DFT results

| crystal | symmetry | case | functional | remark | result |
|---|---|---|---|---|---|
| ZrNb2C3 | Immm | - | DFT (PBEsol) | - | average DOS within approximately ±0.4 eV of the Fermi level 0.316 states/eV per atom |
| Hf8CN5 | Cm | neutral O interstitial, 28-atom cell | DFT (LDA) | - | average DOS within approximately ±0.4 eV of the Fermi level 0.417 states/eV per atom |
| Zr2Ti5NiSi8 | Pm | neutral Si vacancy (VSi) (site 3 of 8), supercell size: 32 atoms | DFT (r2SCAN) | - | average DOS within approximately ±0.4 eV of the Fermi level 0.554 states/eV per atom |
| SnGeSi4 | P3m1 | neutral Si vacancy (VSi) (site 7 of 8), supercell size: 36 atoms | DFT (r2SCAN) | - | average DOS within approximately ±0.4 eV of the Fermi level 0.136 states/eV per atom |
| TiNb3Co8 | P3m1 | Nb-site Sn (SnNb) (next to 12 Co and 4 Nb), 1 of 9 replaced | r²SCAN+rVV10 | doubtful | average DOS within approximately ±0.4 eV of the Fermi level 1.178 states/eV per atom; spin polarisation near the Fermi level -23.73 %; cell spin magnetic moment 34.99 μB; largest atomic spin magnetic moment 1.770 μB |
| TaCrP | P31m | neutral O in an interstitial position (O_i), supercell size: 27 atoms | DFT (r2SCAN) | - | average DOS within approximately ±0.4 eV of the Fermi level 0.461 states/eV per atom; spin polarisation near the Fermi level 4.23 %; cell spin magnetic moment 1.417 μB; largest atomic spin magnetic moment 1.053 μB |
| TiHf4NbC6 | P3m1 | Hf-site W (WHf) (site 1 of 4), 1 of 16 replaced | hybrid DFT (HSE06) | - | average DOS within approximately ±0.4 eV of the Fermi level 0.155 states/eV per atom |
| Ni8Cu3 | C2/m | - | DFT (PBEsol) | - | average DOS within approximately ±0.4 eV of the Fermi level 1.419 states/eV per atom; spin polarisation near the Fermi level -48.58 %; largest atomic spin magnetic moment 0.609 μB |